Computed values

Ti$_{5}$VC$_{3}$N$_{3}$ [Pm] was studied in LDA, where its electronic DOS in a window of about ±0.4 eV centered on the Fermi energy equals 0.389 states/eV per atom.
A Br$_{S}$ center (5-fold site) in Sc$_{3}$S$_{4}$ [P$\bar{1}$] (substituted fraction x = 1/16) was studied in r2SCAN+D3(BJ), where its electronic DOS in a window of about ±0.4 eV centered on the Fermi energy equals 0.368 states/eV per atom.
Within mBEEF, Mg$_{4}$ZrNb$_{3}$N$_{8}$ [R$\bar{3}$m] is found to have an electronic DOS in a window of about ±0.4 eV centered on the Fermi energy of 0.271 states/eV per atom.
A neutral La vacancy (site 4 of 4) in La9ScSn2 [P4/mmm] (24-atom cell) was studied in r2SCAN+SOC, where its electronic DOS in a window of about ±0.4 eV centered on the Fermi energy equals 1.249 states/eV per atom.